Computed values

| formula | case | theory | remark | change in hafnium 4f7/2 binding energy from Hf bound to 4 N in tetrakis(dimethylamino)hafnium gas [eV] |
|---|---|---|---|---|
| amorphous HfO2 surface with OH at an areal density of 6.7 nm⁻² | Hf atom (in C4H13HfN2O; bonded to 2 N and O, and to 2 O of the surface) of the adsorbed product of the step O-Hf(NMe2)3* + H2O → O-Hf(NMe2)2(OH)* + HNMe2 (earlier: Hf(NMe2)4 binds at O-H and loses NMe2 as HNMe2), adsorbed at an areal density of 0.84/nm² | HSE06 ΔSCF on r²SCAN+rVV10 geometries | not checked against measurements; one small patch, and a learned potential made the glass; the product may have lower forms; less sure for a transition metal in a compound | 0.11 |